Computed values

crystal & case & theory & remark & result \\
\hline
Ru(chd)(CO)2 adsorbed on Ru(0001) & chd: 1,3-cyclohexadiene & optB88-vdW//rev-vdW-DF2 & the same calculation in rev-vdW-DF2 missed its lab check & formation energy relative to Ru(s), CH4(g), H2O(g) and H2(g) 6.96 eV \\
cyclo[C(CC)CCH(O)CHCHCH] adsorbed on Mo(111) & - & rev-vdW-DF2 & this method missed its lab check & formation energy E_f with respect to gaseous CH4, H2O and H2 6.71 eV \\
single H atom trapped in an O vacancy in low-density amorphous InGaZnO4 (5.53 g cm⁻³) & avg. of 3 sites, NN = 2 In + 1 Ga, ε_F at CBM, vs. 1/2 O2 and 1/2 H2 & hybrid DFT (HSE06) & a learned potential made the glass; not checked against measurements & E_f (q = +1) 2.82 eV \\